Computed values

a (0 0 1)-oriented Ni2Fe surface (P2/m) (18.1 Å thick film) was studied in optB88-vdW, where its work function equals 4.90 eV. Within LDA, a (111) film of Co (≈8 Å thick, Co → Rh substitution at the outermost Co sites) is found to have a work function of 5.57 eV. a (1 1 0)-oriented TiGeSi surface (F222) (6.4 Å thick film) was studied in GGA-PBE, where its work function equals 4.59 eV. a (11-20)-oriented AlZr2C MAX phase surface (P6_3/mmc) (8.2 Å thick film) was studied in GGA-PBEsol, where its work function equals 3.02 eV. a (1 0 0)-oriented AlAu surface (P2_1/m) (6.4 Å thick film) was studied in GGA-PBE, where its work function equals 4.26 eV. The (110) surface of GeNiSi (F-43m) (9.9 Å film) was studied in GGA-PBEsol, where its work function equals 4.77 eV. Within GGA-PBE, a (1 0 0)-oriented TlNi2S2 surface (I4/mmm) (7.4 Å thick film) is found to have a work function of 4.57 eV. The (001) surface of bcc Fe (Im-3m) (7.1 Å film) was studied in LDA, where its work function equals 4.28 eV. In experiments on it, the work function is 4.4 eV ((001) face, approximate value). The point defect Ga_{Sn} (next to 6 Se) in a sheet of Sn2Se3S (1 of 12 replaced) was studied in GGA-PBE, where its work function equals 6.09 eV. a (0 0 1)-oriented TiN surface (12.6 Å thick film) was studied in GGA-PBE, where its work function equals 2.86 eV. In the lab, TiN (Fm-3m) shows a work function of 4.7 eV. Within PBE+D3(BJ), a sheet of TiZrP2Cl2 (Pmm2) (1L nanosheet) (remark: doubtful) is found to have a work function of 5.54 eV. Within LDA, a (11-20)-oriented Sn3CGe2 surface (P3m1) (6.1 Å thick film) is found to have a work function of 4.77 eV.